DFT-r2SCAN gives WCrI2Cl4 in P-1, #2 a formation energy of -0.91 eV/atom. DFT-r2SCAN gives CaEuZr2O6 in Pmc21 a formation energy of -3.58 eV/atom. r2SCAN+U predicts that NiCuNaF6 in P42nm, #102 has a formation energy of -2.21 eV/atom. DFT-r2SCAN gives CoScH6 in R-3m, #166 a formation energy of -0.22 eV/atom. DFT-r2SCAN predicts that Sn4Co2La3Sb3 in Cmmm, #65 has a formation energy of -0.62 eV/atom. DFT-PBE predicts that Gd3InN in Pm-3m has a formation energy of -0.95 eV/atom. DFT-PBEsol predicts that ZnNi9Ta2 in I4/mmm, #139 has a formation energy of -0.34 eV/atom. DFT-r2SCAN gives Ga6OsHo2 in Fm-3m, #225 a formation energy of -0.53 eV/atom. DFT-r2SCAN gives Pt2ThGe2 in I4/mmm, #139 a formation energy of -0.90 eV/atom. DFT-PBE predicts that Os3TaTi2Si3 in Ima2, #46 has a formation energy of -0.69 eV/atom. DFT-PBE predicts that Sb2O2(SO4) in P21212 has a formation energy of -1.29 eV/atom. DFT-r2SCAN gives NiAl2 in P-62m a formation energy of -0.44 eV/atom.